DFT results

hexagonal lanthanum sesquioxide, La vacancy neighboring a Zr substitutional on La, energetically preferred configuration in each charge state by r2SCAN (remark: the supercell may bias an open shell's anisotropy; not checked against measurements) => lowest principal value of the force dipole tensor at defect charge q = -3, Fermi level at the top of the valence band (positive when it dilates the crystal) -1.6 eV, elastic dipole tensor, middle principal component, q = -3, EF at VBM, positive if the defect expands the lattice 7.9 eV, largest principal value of the elastic dipole tensor in charge state -3 with the Fermi level at the VBM (positive for lattice expansion) 9.3 eV
quartz (silicon(IV) oxide) (P3221), N substitutional on O neighboring a N substitutional on O, energetically preferred configuration in each charge state by HSE06 (remark: the supercell may bias an open shell's anisotropy; depends on the cell's size; not checked against measurements) => lowest principal value of the force dipole tensor at defect charge q = +1, Fermi level at the top of the valence band (positive when it dilates the crystal) -16.6 eV, elastic dipole tensor, middle principal component, q = +1, EF at VBM, positive if the defect expands the lattice -8.8 eV, largest principal value of the elastic dipole tensor in charge state +1 with the Fermi level at the VBM (positive for lattice expansion) 2.2 eV
wurtzite gallium mononitride, Ga vacancy neighboring a Sn substitutional on Ga, energetically preferred configuration in each charge state by DD-r2SCAN (remark: not checked against measurements) => lowest principal elastic dipole moment at charge 0 (positive sign: defect expands the lattice) 8.2 eV, second-largest principal component of the elastic dipole tensor for charge state 0 (positive if the defect expands the lattice) 11.1 eV, maximum eigenvalue of the elastic dipole tensor Pij for q = 0 (positive = expansive) 13.0 eV
cubic diindium trioxide, W substitutional on In neighboring an Al substitutional on In, energetically preferred configuration in each charge state by r2SCAN (remark: not checked against measurements) => lowest principal value of the force dipole tensor at defect charge q = +3, Fermi level at the top of the valence band (positive when it dilates the crystal) -11.4 eV, elastic dipole tensor, middle principal component, q = +3, EF at VBM, positive if the defect expands the lattice -10.5 eV, largest principal value of the elastic dipole tensor in charge state +3 with the Fermi level at the VBM (positive for lattice expansion) -9.7 eV
zinc-blende Si0.5Ge0.5, Si vacancy neighboring a Sn substitutional on Ge, ordered alloy, ground-state structure in each charge state by DD-r2SCAN (remark: the spin is unsure; not checked against measurements) => lowest principal elastic dipole moment at charge 0 (positive sign: defect expands the lattice) -16.0 eV, second-largest principal component of the elastic dipole tensor for charge state 0 (positive if the defect expands the lattice) 0.2 eV, maximum eigenvalue of the elastic dipole tensor Pij for q = 0 (positive = expansive) 0.2 eV
wurtzite aluminium nitride, native N interstitial neighboring an Y substitutional on Al, energetically preferred configuration in each charge state by HSE06 (remark: not checked against measurements) => lowest principal elastic dipole moment at charge 0 (positive sign: defect expands the lattice) 17.1 eV, second-largest principal component of the elastic dipole tensor for charge state 0 (positive if the defect expands the lattice) 34.6 eV, maximum eigenvalue of the elastic dipole tensor Pij for q = 0 (positive = expansive) 36.2 eV
zinc-blende boron nitride, Mg substitutional on B neighboring a Mg substitutional on B, energetically preferred configuration in each charge state by HSE06 (remark: not checked against measurements) => lowest principal elastic dipole moment at charge 0 (positive sign: defect expands the lattice) 38.1 eV, second-largest principal component of the elastic dipole tensor for charge state 0 (positive if the defect expands the lattice) 53.1 eV, maximum eigenvalue of the elastic dipole tensor Pij for q = 0 (positive = expansive) 58.6 eV
tetragonal rutile tin(IV) oxide, Al substitutional on Sn neighboring an Al substitutional on Sn, energetically preferred configuration in each charge state by HSE06 (remark: the supercell may bias an open shell's anisotropy; not checked against measurements) => lowest principal value of the force dipole tensor at defect charge q = -1, Fermi level at the top of the valence band (positive when it dilates the crystal) -26.3 eV, elastic dipole tensor, middle principal component, q = -1, EF at VBM, positive if the defect expands the lattice -21.5 eV, largest principal value of the elastic dipole tensor in charge state -1 with the Fermi level at the VBM (positive for lattice expansion) -11.3 eV
monoclinic ZrO2 (P21/c), Ti on Zr's site next to Y on Zr's site, in its lowest form at each charge by r2SCAN (remark: not checked against measurements) => lowest principal value of the force dipole tensor at defect charge q = -1, Fermi level at the top of the valence band (positive when it dilates the crystal) -2.7 eV, elastic dipole tensor, middle principal component, q = -1, EF at VBM, positive if the defect expands the lattice 2.2 eV, largest principal value of the elastic dipole tensor in charge state -1 with the Fermi level at the VBM (positive for lattice expansion) 6.9 eV
C-type scandium sesquioxide, Ti in an interstitial position, at the global minimum of its migration energy profile by r2SCAN (remark: the supercell may bias an open shell's anisotropy; not checked against measurements) => lowest principal value of the force dipole tensor at defect charge q = +2, Fermi level at the top of the valence band (positive when it dilates the crystal) 11.7 eV, elastic dipole tensor, middle principal component, q = +2, EF at VBM, positive if the defect expands the lattice 11.7 eV, largest principal value of the elastic dipole tensor in charge state +2 with the Fermi level at the VBM (positive for lattice expansion) 14.4 eV
alpha-aluminum(III) oxide (R-3c), Si substitutional on Al neighboring a Ge substitutional on Al, energetically preferred configuration in each charge state by DD-r2SCAN (remark: not checked against measurements) => lowest principal value of the force dipole tensor at defect charge q = -2, Fermi level at the top of the valence band (positive when it dilates the crystal) 23.7 eV, elastic dipole tensor, middle principal component, q = -2, EF at VBM, positive if the defect expands the lattice 49.4 eV, largest principal value of the elastic dipole tensor in charge state -2 with the Fermi level at the VBM (positive for lattice expansion) 49.4 eV
wurtzite beryllium monoxide (P63mc), H in an interstitial position neighboring a B substitutional on Be, energetically preferred configuration in each charge state by DD-r2SCAN (remark: not checked against measurements) => lowest principal elastic dipole moment at charge 0 (positive sign: defect expands the lattice) 2.7 eV, second-largest principal component of the elastic dipole tensor for charge state 0 (positive if the defect expands the lattice) 3.8 eV, maximum eigenvalue of the elastic dipole tensor Pij for q = 0 (positive = expansive) 12.0 eV
sinoite (disilicon dinitride oxide), He in an interstitial position, at the global minimum of its migration energy profile by r2SCAN (remark: not checked against measurements) => lowest principal elastic dipole moment at charge 0 (positive sign: defect expands the lattice) 2.3 eV, second-largest principal component of the elastic dipole tensor for charge state 0 (positive if the defect expands the lattice) 2.6 eV, maximum eigenvalue of the elastic dipole tensor Pij for q = 0 (positive = expansive) 4.1 eV
ordered Hf0.5Zr0.5O2 (Pc), Sc substitutional on Hf neighboring a Sc substitutional on Hf, ordered alloy, ground-state structure in each charge state by HSE06 (remark: the pair may not be bound; not checked against measurements) => lowest principal value of the force dipole tensor at defect charge q = -2, Fermi level at the top of the valence band (positive when it dilates the crystal) -1.6 eV, elastic dipole tensor, middle principal component, q = -2, EF at VBM, positive if the defect expands the lattice 5.2 eV, largest principal value of the elastic dipole tensor in charge state -2 with the Fermi level at the VBM (positive for lattice expansion) 6.0 eV
periclase (magnesium monoxide), Na substitutional on Mg neighboring an Al substitutional on Mg, energetically preferred configuration in each charge state by r2SCAN (remark: not checked against measurements) => lowest principal elastic dipole moment at charge 0 (positive sign: defect expands the lattice) -0.7 eV, second-largest principal component of the elastic dipole tensor for charge state 0 (positive if the defect expands the lattice) 0.8 eV, maximum eigenvalue of the elastic dipole tensor Pij for q = 0 (positive = expansive) 1.5 eV
cubic yttrium sesquioxide (Ia-3), Zr substitutional on Y neighboring a Si substitutional on Y, energetically preferred configuration in each charge state by r2SCAN (remark: the supercell may bias an open shell's anisotropy; not checked against measurements) => lowest principal value of the force dipole tensor at defect charge q = -1, Fermi level at the top of the valence band (positive when it dilates the crystal) -8.8 eV, elastic dipole tensor, middle principal component, q = -1, EF at VBM, positive if the defect expands the lattice 2.9 eV, largest principal value of the elastic dipole tensor in charge state -1 with the Fermi level at the VBM (positive for lattice expansion) 4.7 eV
4H-SiC (P63mc), B on C's site next to S on C's site, in its lowest form at each charge by r2SCAN (remark: not checked against measurements) => lowest principal value of the force dipole tensor at defect charge q = -1, Fermi level at the top of the valence band (positive when it dilates the crystal) 20.4 eV, elastic dipole tensor, middle principal component, q = -1, EF at VBM, positive if the defect expands the lattice 23.2 eV, largest principal value of the elastic dipole tensor in charge state -1 with the Fermi level at the VBM (positive for lattice expansion) 24.9 eV
rock-salt ZrN (Fm-3m), F on N's site next to a vacancy of N, in the lowest form on its migration path by r2SCAN (remark: not checked against measurements) => lowest principal elastic dipole moment (positive sign: defect expands the lattice) 5.2 eV, second-largest principal component of the elastic dipole tensor (positive if the defect expands the lattice) 7.3 eV, largest eigenvalue of the defect force-dipole tensor (positive when the defect expands the lattice) 7.5 eV
tetragonal hafnium(IV) silicate (I41/amd), F substitutional on O neighboring a B substitutional on Si, energetically preferred configuration in each charge state by DD-r2SCAN (remark: the pair may not be bound; not checked against measurements) => lowest principal value of the force dipole tensor at defect charge q = -2, Fermi level at the top of the valence band (positive when it dilates the crystal) -2.9 eV, elastic dipole tensor, middle principal component, q = -2, EF at VBM, positive if the defect expands the lattice 0.4 eV, largest principal value of the elastic dipole tensor in charge state -2 with the Fermi level at the VBM (positive for lattice expansion) 7.3 eV
monoclinic HfO2 (P21/c), La on Hf's site next to Sn on Hf's site, in its lowest form at each charge by r2SCAN (remark: the pair may not be bound; not checked against measurements) => lowest principal value of the force dipole tensor at defect charge q = -3, Fermi level at the top of the valence band (positive when it dilates the crystal) 34.6 eV, elastic dipole tensor, middle principal component, q = -3, EF at VBM, positive if the defect expands the lattice 40.8 eV, largest principal value of the elastic dipole tensor in charge state -3 with the Fermi level at the VBM (positive for lattice expansion) 48.7 eV
rhombohedral lanthanum aluminium oxide, Mn in an interstitial position, at the global minimum of its migration energy profile by PBEsol (remark: rough, as the host's stress is far from linear; a rival form or path lies close; the supercell may bias an open shell's anisotropy; not checked against measurements) => lowest principal value of the force dipole tensor at defect charge q = +2, Fermi level at the top of the valence band (positive when it dilates the crystal) 14.3 eV, elastic dipole tensor, middle principal component, q = +2, EF at VBM, positive if the defect expands the lattice 18.6 eV, largest principal value of the elastic dipole tensor in charge state +2 with the Fermi level at the VBM (positive for lattice expansion) 32.9 eV
zinc-blende gallium monoarsenide, Ga vacancy neighboring a N substitutional on As, energetically preferred configuration in each charge state by HSE06 (remark: the spin is unsure) => lowest principal value of the force dipole tensor at defect charge q = -1, Fermi level at the top of the valence band (positive when it dilates the crystal) -18.9 eV, elastic dipole tensor, middle principal component, q = -1, EF at VBM, positive if the defect expands the lattice -18.9 eV, largest principal value of the elastic dipole tensor in charge state -1 with the Fermi level at the VBM (positive for lattice expansion) -3.3 eV
diamond-cubic Ge (Fd-3m), In on Ge's site next to interstitial F, in its lowest form at each charge by DD-r2SCAN => lowest principal elastic dipole moment at charge 0 (positive sign: defect expands the lattice) 9.2 eV, second-largest principal component of the elastic dipole tensor for charge state 0 (positive if the defect expands the lattice) 10.3 eV, maximum eigenvalue of the elastic dipole tensor Pij for q = 0 (positive = expansive) 16.0 eV
tetragonal zirconium(IV) silicate (I41/amd), Pt in an interstitial position, at the global minimum of its migration energy profile by PBEsol (remark: a rival form or path lies close; not checked against measurements) => lowest principal elastic dipole moment at charge 0 (positive sign: defect expands the lattice) 10.3 eV, second-largest principal component of the elastic dipole tensor for charge state 0 (positive if the defect expands the lattice) 15.5 eV, maximum eigenvalue of the elastic dipole tensor Pij for q = 0 (positive = expansive) 19.5 eV